Simulation summary

## HCO adsorbate on Rh(211) precovered with acetylacetonate (acac) at an areal density of 1.7 nm⁻², 1.78 nm² cell, acac: acetylacetonate
rev-vdW-DF2 results
shortest interfacial C–Rh bond, adsorbate C to surface Rh: 1.91 Å
shortest interfacial O–Rh bond, adsorbate O to surface Rh: 2.14 Å
r(C–H) within the adsorbate: 1.12 Å
r(C–O) within the adsorbate: 1.25 Å